First-principles data

non-crystalline Ga-Zn oxide of metal composition Ga:Zn = 1:2, Zn atom (bonded to 4 O at 1.93 to 2.08 Å), no defects, quench #6
functional: HSE06 on r2SCAN geometries
remark: such values missed their lab check; a learned potential made the glass
quadrupole coupling C_Q of ⁶⁷Zn: 24.9 MHz